Simulation summary

Compound, Symmetry, System, Functional, Remark, ¹¹B nuclear quadrupole coupling eQV_zz/h [MHz]
BN, F-43m, "vacancy of B next to a vacancy of N, charge +2, spin 1, about C3v symmetry, nucleus: B with 4 N at 1.53 to 1.58 Å, 1.53 Å from the atom with the most spin, mean of 3 alike", r2SCAN on HSE06 geometries, "the sign means little, as η is near 1", 0.32